CsNaTeBr4Cl2 (C2) | HLE16 (remark: doubtful) | effective mass of electrons: 4.34 m_0
Cs2PoI6 (I4/m) | PET-MAD-S 1.6 (machine-learned potential) (remark: doubtful; without LO-TO splitting) | top zone-centre optical mode: 145 1/cm